Computed values

Compound	System	Functional	N↑ − N↓ in the atom's Voronoi cell [electrons]
beta-trisilicon tetranitride	platinum at the silicon position, charge +1, spin 1/2, about Cs symmetry, nucleus: Si with 4 N at 1.72 to 1.73 Å, 3.15 Å from the atom with the most spin, mean of 2 alike	r²SCAN on HSE06 geometries	0.007